Simulation summary

Ge1 La2 Ni2 Si1 (P4mm), neutral V(Ni), 24-site supercell, all Δμ = 0 relative to the elemental phases | HSE (remark: doubtful: it includes the strain energy of another functional's geometry) | formation enthalpy 1.50 eV
La3Al2O7 (I4/mmm), In substituting for Al, 1 in 8 | optB88-vdW (remark: doubtful: it includes the strain energy of another functional's geometry) | substitution energy 5.77 eV
Al2NP (Pmc21), (110) surface, 15.1 Å film | HISS | conduction band minimum below the vacuum level 3.29 eV
Ca2 P1 Rh3 (R-3m), Ni(Rh), 1/12 substitution | r²SCAN | lattice parameter along the a axis 5.467 Å | lattice parameter c 11.55 Å | average distance from the impurity site to the 12 nearest atoms 2.814 Å | volumetric strain based on volume per atom -0.844 %
Mn1 Mo1 O6 Te1 (P2₁2₁2) | r²SCAN (remark: not the ground state) | largest local magnetic moment (spin contribution) 4.340 Bohr magnetons
F1 Mg3 Nb2 O7 (P1), near pair | r²SCAN | total spin moment per cell 2 Bohr magnetons | largest local magnetic moment (spin contribution) 0.713 Bohr magnetons
Cr3 Ni5 (Cmmm), Cu(Ni) (site 1 of 3), 1/20 substitution | GGA-PBEsol (remark: doubtful) | D(E) averaged from about 0.4 eV below to about 0.4 eV above E_F 1.212 states/eV per atom | degree of spin polarisation around E_F 34.23 % | total spin moment per cell 8.371 Bohr magnetons | largest local magnetic moment (spin contribution) 1.649 Bohr magnetons
wolframite-type iron orthovanadate (P2/c), (001) slab, slab thickness = 4.8 Å | PET-OMat-S (machine-learned potential) (remark: not the ground state) | E_surf 0.62 J/m2
Cd1 Mg1 Se3 Zn1 (P6₃mc), (10-10) slab, slab thickness = 7.2 Å | HISS (remark: doubtful: it includes the strain energy of another functional's geometry) | E_surf 0.36 J/m2
Al5 As5 In1 P1 (Cm) | GFN1-xTB (tight binding) | average volume per atom 22.3 Å³/atom
Cd4 Mg2 S3 Se3 (P3m1), neutral Seᵢ, 36-site supercell, all Δμ = 0 relative to the elemental phases | GGA-PBEsol | formation enthalpy 1.48 eV
manganese tungsten oxide (MnWO₄) (Cmcm), neutral V(W), 36-site supercell, all Δμ = 0 relative to the elemental phases | GGA-PBEsol (remark: not the ground state) | formation enthalpy 7.12 eV